Simulation summary

Q: What does DFT-PBE give for B2 TiOs (Pm-3m)?
A: The formation energy is -0.70 eV/atom.

Task: estimate the B3LYP result for cubic CsPbCl3.
Answer: calculated least direct gap 3.47 eV

Q: What does CAM-B3LYP give for CsTa3O6(SeO3)2 (P-3m1) (based on the r2SCAN crystal structure)?
A: The calculated band gap is 7.30 eV.

Task: estimate the RPBE result for LiCrGe2O6 pyroxene.
Answer: calculated least direct gap 1.62 eV

Task: estimate the PBE+U result for perovskite KCoF3 (Pm-3m) (remark: the highest of several).
Answer: LO phonon at Γ 474 cm⁻¹

Q: What does BLYP give for Rb2ZrF6 (P-3m1) (remark: the highest polar mode's)?
A: The TO phonon at Γ is 468 cm⁻¹.

Task: estimate the BLYP result for Co2FeSi (Fm-3m).
Answer: lattice constant a 5.708 Å
Measurements on it find a = 5.64 Å (298 K).

Q: What does revPBE+D3 give for Nd2Zr2O7 (Fd-3m) (remark: without LO-TO splitting)?
A: The highest zone-center phonon frequency is 741 cm-1.